Crystal	Symmetry	Case	experiment	Theory	Remark	Result
Pb₂Cu₂Pt₄Ni₄Y₅Lu₅Sb₈	I4̄, no. 82	-	-	DFT (r2SCAN)	-	calculated band gap 0.17 eV
Nb₆Ta₂O	I4/mmm, no. 139	-	-	DFT (r2SCAN)	-	density 10.23 g/cm³; energy above competing phases 22 meV/atom; cohesive energy 6.85 eV/atom; states at Fermi level 0.81 per eV per atom
Tl₂O	P3̄m1, no. 164	-	Tl2O (R-3m): formation enthalpy = -0.6174 eV/atom (298 K)	DFT (r2SCAN)	-	formation energy -0.66 eV/atom
W₂V₂O₁₁	P2₁2₁2₁, no. 19	-	-	r2SCAN+U	-	volume 14.2 Å³/atom
Al₃LiSb₂Te₂	P4̄m2, no. 115	-	-	r2SCAN+rVV10	-	formation energy -0.52 eV/atom
Cs₃SbF₆	R3, no. 146	-	-	r2SCAN+rVV10	-	density 4.63 g/cm³; energy above competing phases 55 meV/atom; cohesive energy 3.86 eV/atom
SnS	C2, no. 5	-	-	r2SCAN+rVV10	-	net magnetic moment 0.00 μB/atom
HgCaO₂	R3̄m, no. 166	-	-	r2SCANh	-	static dielectric constant 7.0
NiSmC₂	Amm2, no. 38	-	-	DFT (r2SCAN)	-	volume 12.8 Å³/atom
rock-salt InAs	Fm-3m	(311) surface	InAs (F-43m): surface energy = 0.43 J/m² (single crystal, (110) face, indentation)	DFT (r2SCAN)	-	surface energy 0.47 J/m2
Na₄CaFe₃P₄O₁₆	P1̄, no. 2	-	-	r2SCAN+U	-	volume 11.4 Å³/atom
HoTlS₂	R3̄m, no. 166	-	-	r2SCAN+rVV10	-	formation energy -1.74 eV/atom
LiGeAsO₅	P1̄, no. 2	-	-	DFT (r2SCAN)	-	shear modulus 38 GPa; Young's modulus 99 GPa
In₃SbSe₂	I4/mmm, no. 139	-	-	Ziman's formula (on r2SCAN's electron-phonon coupling, with PBEsol's spin-orbit correction)	-	rise of the phonon-limited resistivity with temperature at 300 K in r2SCAN, with any correction for spin-orbit coupling 0.343 % per K
Ti₄SiC₃	R3̄m, no. 166	-	-	isotropic Eliashberg theory in r2SCAN	-	superconducting temperature by isotropic Eliashberg theory in r2SCAN 0.0 K
FeF₃	Fd3̄m, no. 227	-	-	r2SCAN+U	-	shear modulus 38 GPa; Young's modulus 95 GPa
Ir₃OsTi₃HfSb₄	R3m, no. 160	-	-	DFT (r2SCAN)	-	volume 19.7 Å³/atom
Cd4TeSe3	Pmm2	-	-	r2SCAN+rVV10	-	bulk modulus 51 GPa
BiAsO₃	P2₁3, no. 198	-	-	DFT (r2SCAN)	-	mean electron effective mass 2.04 m_e
Lu₃GdO₆	R3, no. 146	-	-	DFT (r2SCAN)	the magnetic order is undecided	largest atomic moment 6.84 μB; magnetisation 0.58 T; lead of parallel spins over the best other order 0.0 meV per magnetic atom
Ac2MnO4	P42/ncm	-	-	DFT (r2SCAN)	-	net magnetic moment 0.00 μB/atom
Ti₅Al₂Si₂N₁₀	P3̄m1, no. 164	-	-	DFT (r2SCAN)	-	volume 10.0 Å³/atom
Y3MgC	Pm-3m	-	-	DFT (r2SCAN)	-	largest atomic moment 0.22 μB; magnetisation 0.10 T; size of the spin polarisation at Fermi level 55 %
NiCuSi	P63/mmc	-	-	DFT (r2SCAN)	-	density 7.44 g/cm³; energy above competing phases 51 meV/atom; cohesive energy 4.68 eV/atom; states at Fermi level 0.23 per eV per atom